{"compound": "Rb3NaAu2Sb2", "space_group": "Pm", "method": "r²SCAN+rVV10", "electrons per atom (filled shells, Sb 5p)": 4.3, "band centre from the valence band top (filled shells, Sb 5p) [eV]": -1.36}
{"compound": "K3Pm2DySe6", "space_group": "C2/m", "method": "r²SCAN+rVV10", "volume [Å³ per atom]": 29.5}